Simulation summary

crystal; space group; system; functional; remark; E_surf [J m⁻²]
Hg2AsI(11-20); R3m; slab thickness = 6.7 Å; DFT (LDA); -; 0.19
TlBi2(11-20); P6/mmm; slab thickness = 14.4 Å; DFT-PBEsol; doubtful: it includes the strain energy of another functional's geometry; 0.32